Computed values

monoclinic Cu2CdGeSSe3(0 1 0) surface (Cm, No. 8), 8.0 Å thick film
functional: HSE06
CBM depth below vacuum: 4.15 eV